## Al₈Mo₃ in C2/m, Mo on the Al site, site of multiplicity 4 and symmetry m, lowest such form found, cell with β = 101°
r²SCAN + dilute-defect thermodynamics results
remark: not checked against measurements; uses lower magnetic states in which it wasn't relaxed
effective formation energy at 300 °C in the stoichiometric crystal: 1.88 eV
Arrhenius formation energy at 300 °C in Al-rich material (0.2 at.% excess Al): 4.02 eV
Arrhenius formation energy at 300 °C in Mo-rich material (0.2 at.% excess Mo): -0.01 eV

## Rh₂Si in Pnma, Si self-interstitial, Si-Si dumbbell on Si's site, lowest such form found
PBEsol + dilute-defect thermodynamics results
remark: not checked against measurements
effective formation energy at 300 °C in the stoichiometric crystal: 4.18 eV
Arrhenius formation energy at 300 °C in Rh-rich material (0.2 at.% excess Rh): 5.21 eV
Arrhenius formation energy at 300 °C in Si-rich material (0.2 at.% excess Si): 2.44 eV

## Al4Ca in I4/mmm, Ca on Al's site, site of multiplicity 4 and symmetry 4mm
RPBE + dilute-defect thermodynamics results
remark: not checked against measurements
effective formation energy at 300 °C in the stoichiometric crystal: 3.29 eV
Arrhenius formation energy at 300 °C in Al-rich material (0.2 at.% excess Al): 3.92 eV
Arrhenius formation energy at 300 °C in Ca-rich material (0.2 at.% excess Ca): 0.56 eV

## Al₆Re in Cmcm, Al on the Re site
r²SCAN + dilute-defect thermodynamics results
remark: not checked against measurements
effective formation energy at 300 °C in the stoichiometric crystal: 1.25 eV
Arrhenius formation energy at 300 °C in Al-rich material (0.2 at.% excess Al): 0.00 eV
Arrhenius formation energy at 300 °C in Re-rich material (0.2 at.% excess Re): 3.19 eV

## palladium monosilicide in Pnma, Pd on the Si site
r²SCAN + dilute-defect thermodynamics results
remark: not checked against measurements
effective formation energy at 300 °C in the stoichiometric crystal: 1.67 eV
Arrhenius formation energy at 300 °C in Pd-rich material (0.2 at.% excess Pd): 0.05 eV
Arrhenius formation energy at 300 °C in Si-rich material (0.2 at.% excess Si): 3.13 eV

## Pt2Si in I4/mmm, Si vacancy
RPBE + dilute-defect thermodynamics results
remark: the same calculation in r2SCAN missed its lab check on diffusion in compounds
effective formation energy at 300 °C in the stoichiometric crystal: 1.05 eV
Arrhenius formation energy at 300 °C in Pt-rich material (0.2 at.% excess Pt): 0.00 eV
Arrhenius formation energy at 300 °C in Si-rich material (0.2 at.% excess Si): 2.82 eV

## calcium disilicide in R-3m, Si self-interstitial, in an open site, not as a dumbbell, lowest such form found
r²SCAN + dilute-defect thermodynamics results
remark: not checked against measurements
effective formation energy at 300 °C in the stoichiometric crystal: 2.43 eV
Arrhenius formation energy at 300 °C in Ca-rich material (0.2 at.% excess Ca): 3.41 eV
Arrhenius formation energy at 300 °C in Si-rich material (0.2 at.% excess Si): 1.93 eV

## Al₅Mo in R-3c, Mo_Al–Al_i defect pair, lowest such form found
PBEsol + dilute-defect thermodynamics results
remark: not checked against measurements
effective formation energy at 300 °C in the stoichiometric crystal: 6.17 eV
Arrhenius formation energy at 300 °C in Al-rich material (0.2 at.% excess Al): 6.92 eV
Arrhenius formation energy at 300 °C in Mo-rich material (0.2 at.% excess Mo): 4.33 eV

## titanium disilicide in Fddd, Si on the Ti site, with a the shortest axis and c the longest
r²SCAN + dilute-defect thermodynamics results
remark: not checked against measurements
effective formation energy at 300 °C in the stoichiometric crystal: 3.21 eV
Arrhenius formation energy at 300 °C in Si-rich material (0.2 at.% excess Si): 0.00 eV
Arrhenius formation energy at 300 °C in Ti-rich material (0.2 at.% excess Ti): 5.56 eV

## copper dialuminide in I4/mcm, Al_Cu–Cu_i defect pair, lowest such form found
RPBE + dilute-defect thermodynamics results
remark: not checked against measurements
effective formation energy at 300 °C in the stoichiometric crystal: 1.29 eV
Arrhenius formation energy at 300 °C in Al-rich material (0.2 at.% excess Al): 1.10 eV
Arrhenius formation energy at 300 °C in Cu-rich material (0.2 at.% excess Cu): 1.48 eV

## CuAl in C2/m, Al on the Cu site, site of multiplicity 2 and symmetry 2/m, cell with β = 125°
r²SCAN + dilute-defect thermodynamics results
remark: not checked against measurements
effective formation energy at 300 °C in the stoichiometric crystal: 0.47 eV
Arrhenius formation energy at 300 °C in Al-rich material (0.2 at.% excess Al): -0.05 eV
Arrhenius formation energy at 300 °C in Cu-rich material (0.2 at.% excess Cu): 0.91 eV

## Pd₂Al₃ in P-3m1, Pd on the Al site, site of multiplicity 2 and symmetry 3m.
r²SCAN + dilute-defect thermodynamics results
remark: not checked against measurements
effective formation energy at 300 °C in the stoichiometric crystal: 2.45 eV
Arrhenius formation energy at 300 °C in Al-rich material (0.2 at.% excess Al): 3.03 eV
Arrhenius formation energy at 300 °C in Pd-rich material (0.2 at.% excess Pd): 1.45 eV

## rhodium aluminide in Pm-3m, Al self-interstitial, Al-Rh dumbbell on Rh's site, oriented about ⟨1-10⟩
RPBE + dilute-defect thermodynamics results
remark: not checked against measurements
effective formation energy at 300 °C in the stoichiometric crystal: 7.24 eV
Arrhenius formation energy at 300 °C in Al-rich material (0.2 at.% excess Al): 6.49 eV
Arrhenius formation energy at 300 °C in Rh-rich material (0.2 at.% excess Rh): 8.00 eV

## Mo₃Al in Pm-3n, Mo on the Al site
RPBE + dilute-defect thermodynamics results
remark: not checked against measurements
effective formation energy at 300 °C in the stoichiometric crystal: 1.24 eV
Arrhenius formation energy at 300 °C in Al-rich material (0.2 at.% excess Al): 2.48 eV
Arrhenius formation energy at 300 °C in Mo-rich material (0.2 at.% excess Mo): 0.00 eV

## titanium trialuminide in I4/mmm, Al vacancy defect, site of multiplicity 4 and symmetry -4m2, D022 structure
RPBE + dilute-defect thermodynamics results
remark: the same calculation in r2SCAN missed its lab check on diffusion in compounds
effective formation energy at 300 °C in the stoichiometric crystal: 2.38 eV
Arrhenius formation energy at 300 °C in Al-rich material (0.2 at.% excess Al): 2.68 eV
Arrhenius formation energy at 300 °C in Ti-rich material (0.2 at.% excess Ti): 2.07 eV

## hafnium monosilicide in Pnma, Hf_Si–Si_i defect pair, lowest such form found
PBEsol + dilute-defect thermodynamics results
remark: not checked against measurements
effective formation energy at 300 °C in the stoichiometric crystal: 7.73 eV
Arrhenius formation energy at 300 °C in Hf-rich material (0.2 at.% excess Hf): 5.39 eV
Arrhenius formation energy at 300 °C in Si-rich material (0.2 at.% excess Si): 9.24 eV